DFT results

| compound | space group | case | theory | DOS near E_F (about ±0.4 eV) [states/eV per atom] |
|---|---|---|---|---|
| ordered InSe₀.₅S₀.₅ | No. 129 | 2 + 2 superlattice | r2SCAN meta-GGA | 0.419 |